Calculated properties

According to optB88-vdW//rev-vdW-DF2, Al(CH3)3* + MoOCl4* → Al(CH3)3Cl* + MoOCl3* on Mo(321) (remark: this method puts whole depositions too far uphill) has a reaction energy (each species adsorbed separately) of -0.30 eV. At the rev-vdW-DF2 level, *CH2C(O)CHC(CH2)O → *CH2C(O)CHC(CH)O + *H over Ru(0001) (remark: not checked against measurements) shows a reaction energy (each species adsorbed separately) of 0.43 eV.